Simulation summary

Formula & System & Theory & Remark & Change in the ferromagnetic slab's spin magnetic moment on monolayer formation [μB per molecule] \\
\hline
clean Co(0001) & ordered monolayer of the phosphonic acid C11H26NO3P (R-PO(OH)2 → RPO3H* + ½ H2, R = 11-aminoundecyl), 4.76 molecules per nm², 1 per cell & optB88-vdW on rev-vdW-DF2 geometries & not checked against measurements; uncertain by about 0.2 μB & 0.0 \\